cubic Al (Fm-3m), substitutional-interstitial Ti-B pair (Ti on the Al site), 108-atom host supercell; PBEsol on rescaled r²SCAN geometries (remark: not checked against measurements; the interaction reaches far, so further shells and periodic images may matter); E_bind for the most energetically favourable geometry found (positive if bound): 0.297 eV
Cu3Al (Pmmn), interstitial O next to a vacancy of Cu, vacancy on the 4e Cu site, with the a axis shorter than b; RPBE + defect scattering theory (remark: not checked against measurements); orientationally averaged specific residual resistivity (dilute limit): 12.2 μΩ cm per at.%
alpha-Al2O3 (R-3c), C on Al's site next to Zr on Al's site, charge +1, spin 1/2, about C3 symmetry, nucleus: O with 2 Al at 1.77 to 1.80 Å and 1 Zr at 2.00 Å, 2.66 Å from the atom with the most spin, mean of 3 alike; DFT-HSE06 (remark: this charge is never the stable one); atomic p spin population ρp (PAW sphere): 0.012 electrons
a (001) superlattice of rock-salt MgO and BeO, 3 and 1 cation planes in turn, stress-free, space group P21, pseudocubic axes a ≤ b; r²SCAN+rVV10 (remark: this method missed its lab check; functionals give different space groups); fraction of the a-axis ionic permittivity due to the soft mode: 0.20; soft-mode fraction of the ionic dielectric constant along b: 0.43
HfZrO4 (P21), interstitial Pd, an ordered alloy; DD-RSH-CAM (remark: a lower state may be missing; less sure for a partly filled d or f shell; the guest may have taken a host atom's site; this method missed its lab check); trap level Et − Ev (0/2-): 5.16 eV; trap depth Ec − Et (0/2-): 1.56 eV
a-In-Zn-O (cation ratio In:Zn = 5:1), In atom (bonded to 5 O; to 6 O without the defect; 3.47 Å from the defect) at an O vacancy (charge +2; the missing O was bonded to 4 In; nearest metals In at 2.3 Å, In at 2.7 Å, In at 2.7 Å, In at 2.9 Å and In at 3.5 Å); DFT-r2SCAN (remark: such values missed their lab check, which had only other elements; a learned potential made the glass; includes a lasting rearrangement of the glass; the sign means little, as η is near 1); QCC C_Q for In-115: 260 MHz; quadrupolar asymmetry: 0.96
clean (100) surface of silicon with p(2×2) ordering of buckled dimers, O atom (bonded to Mo, and to Si of the surface; O-Mo 1.83 Å, O-surface Si 1.74 Å) of intact adsorbed MoO2Cl2, adsorbate coverage of 0.85 per nm²; r²SCAN ΔSCF on r²SCAN+rVV10 geometries (remark: not checked against measurements; at best metastable, as a reacted form is lower; less sure, as electrons probably drifted into a level that the hole pulls down); O 1s core-electron binding energy shift (ΔCEBE) relative to O bound to Mo in an isolated MoO2Cl2 molecule: -2.13 eV; O 1s core-level shift minus its initial-state part, relative to O bonded to Mo in gas-phase MoO2Cl2: -2.36 eV
gas-phase ligand exchange Ir(acac)(cod) + Al(CH3)2Cl → Ir(cod)Cl + Al(acac)(CH3)2, acac: acetylacetonate, cod: 1,5-cyclooctadiene; PBE0-D3(BJ)//ωB97X-D3(BJ) (remark: not checked against measurements); enthalpy of reaction at 298 K: -29.5 kJ mol⁻¹
Zr (P63/mmc), Fe migration by the vacancy mechanism, on Zr's site, paired with a vacancy of Zr; RPBE on r²SCAN geometries (remark: the same calculation in r2SCAN missed its lab check on differences between solutes); diffusion activation energy at the equilibrium vacancy concentration: 2.68 eV; Q at fixed vacancy concentration: 0.63 eV
the reaction C2H5* + O* → CH3CH* + OH* on Ir(100); r²SCAN+rVV10//rev-vdW-DF2 (remark: the same calculation in rev-vdW-DF2 missed its lab check); activation energy relative to the separately adsorbed reactants: 0.56 eV
hexagonal TiB2 (P6/mmm), Mn on the Ti site (MnTi); RPBE on r²SCAN geometries (remark: not checked against measurements; may not be converged with the cell's size); dissolution energy of Mn with elemental bulk Mn and Ti as reference states: 2.89 eV
a-In-Zn-O (cation ratio In:Zn = 1:2), Zn atom (bonded to 4 O; 3.77 Å from the defect) at interstitial H (charge +1; as a hydroxyl; nearest metals Zn at 2.3 Å, Zn at 2.4 Å, In at 2.5 Å, Zn at 2.5 Å and Zn at 2.6 Å); DFT-r2SCAN (remark: not checked against measurements; a learned potential made the glass; without the cell's charged background, about 0.2 eV higher per unit of positive charge; with the core hole its sign may differ); initial-state Zn 1s core-level binding energy shift relative to the Zn average in the defect-free film: 0.32 eV; Zn 1s BE shift (initial state only, same atom, defective minus pristine): 0.19 eV
N_O with an additional H near the a-SiO2/a-InGaZnO4 interface, model 2, 6.4 Å into the a-InGaZnO4 from interface 1; TASK (remark: one site in one model; one charge is only metastable; the glass itself may hold the carrier; includes a wider rearrangement of the stack; an unsure charge correction; its depth differs with its charge; the same calculation in HSE06 missed its lab check); Et − Ev (+6/+5), a-InGaZnO4: -0.05 eV
gas-phase abstraction Ru(CH2CHCH2)2(cod) + H → Ru(cyclo[CH2CH2CHCHCH2CHCHCH])(CH2CHCH2)2 + H2, cod: 1,5-cyclooctadiene; ωB97X-D3(BJ); entropy of the doublet transition state relative to the separated reactants at 298 K and 1 bar: -90.2 J/(mol K); ZPE correction to the doublet barrier height measured from the isolated reactants: -6.8 kJ mol⁻¹
gas-phase reaction of SiH(N(CH3)2)3 and AlCl3 yielding SiCl(N(CH3)2)3 and AlHCl2; PBE0-D3(BJ)//ωB97X-D3(BJ) (remark: not checked against measurements; the saddle lies below the separated products); enthalpy of the singlet transition state relative to the separated reactants at 298 K: 9.3 kJ mol⁻¹
thermal ALD of NiAl on Al-terminated NiAl(100) from Ni(iPr-dad)2, then Al(N(CH3)2)3, then H2, doses: 10 Pa for 2 s then 100 Pa for 10 s then 100 Pa for 10 s, with 5 s purges, iPr-dad: 1,4-diisopropyl-1,4-diazabutadiene; a mean-field microkinetic model on RPBE//rev-vdW-DF2 (worse than guessing on published processes) (remark: this model missed its lab check; the model has no sink for the precursor's carbon, so any that stays limits growth; the cycles deposit an excess of the co-reactant's metal, with solid C favoured); net growth per cycle (GPC) of Al at 300 °C: 3.9 atoms/nm²; net growth per cycle (GPC) of Ni at 300 °C: 0.00 atoms/nm²; net growth per cycle (GPC) of Al at 400 °C: 60 atoms/nm²; net growth per cycle (GPC) of Ni at 400 °C: 0.00 atoms/nm²
individual Ti atom on the (0001) surface of Mg; r²SCAN+rVV10; nearest Mg neighbor distance in the transition-state geometry of the most favorable hop: 2.87 Å; perpendicular height at the transition state for the most favourable hop, referenced to the clean surface's highest atom: 2.06 Å; absolute value of the Hirshfeld-projected spin moment on the adatom, easiest-hop TS: 2.66 μB
the gas-phase silylation HfI4 + Si2Cl6 → Hf(SiCl3)I3 + SiCl3I; PW6B95-D3(BJ)//ωB97X-D3(BJ) (remark: not checked against measurements); enthalpy of the singlet transition state relative to the separated reactants at 298 K: 146.3 kJ mol⁻¹
monoclinic ZrO2, Mg on the Zr site adjacent to Mg on the Zr site (MgZr–MgZr), ground-state configuration in each charge state; DFT-r2SCAN (remark: the pair may not be bound; its two charges lie on unlike sites or axes; not checked against measurements); trap level Et − Ev (2-/4-): 1.15 eV; rate of change with pressure of ET − EV for the (-2/-4) level: 18 meV/GPa; pressure coefficient of the energy separation from the (-2/-4) level up to the CBM: -17 meV/GPa
monoclinic HfO2, As on the O site (AsO), threefold-coordinated O site, charge state +1, As relaxed off-site into an interstitial–vacancy-like configuration; DFT-HSE06; on-site IFC of As (softest axis): 9.8 eV/Å²; on-site force constant of As along the intermediate principal axis: 13.3 eV/Å²; As self-force constant along the stiffest principal axis: 26.6 eV/Å²
freestanding ZnO thin film with (0001) orientation and 7 cation layers derived from the wurtzite structure (P63mc), 2×2 cell, with 2 × (OH⁻ added on the positive face and H⁺ added on the negative face), doped with 1 Ga for Zn and 1 N for O per 36 Å² cell, dopants in the outermost cation layer at the polarization's positive face; PBEsol on r²SCAN+rVV10 geometries (remark: the same calculation in r2SCAN+rVV10 missed its lab check); Ga segregation energy from the middle of the slab, negative values favourable: -0.352 eV per Ga
a-Ga2O3:H_i, simulation cell of 180 atoms, sample ID 8; HISS + transition-state theory with r²SCAN prefactors (remark: a learned potential made the glass; the activation energy is too high, to judge by measurements); diffusion activation energy of the defect (charge state +1, 100–400 °C): 1.08 eV; log10 of the diffusion prefactor in cm²/s (charge +1, 100 to 400 °C): -2.9
elementary step AlI3* → AlI2* + I* on the Al/Cu-terminated η2-CuAl(001) surface, with cell axes ordered b < c < a; r²SCAN+rVV10//rev-vdW-DF2 (remark: the same calculation in rev-vdW-DF2 missed its lab check); activation energy from the adsorbed reactant: 0.35 eV; Ea,app (from the gas-phase reactant): -2.26 eV
reaction Co(acac)2* → Co(CH3C(O)CHC(CH2)O)(acac)* + H* on Si-terminated CoSi2(111) precovered with 2.7 acac per nm², 1.49 nm² cell, acac: acetylacetonate; RPBE//rev-vdW-DF2 (remark: the barrier may be far too high, as the path may not begin at the reactant's lowest pose; the surface itself rearranges; the layer rearranges into a higher form than its reference, and a lower one may exist; the search may have missed a lower arrangement of the layer); Ea,app (from the gas-phase reactant): 2.87 eV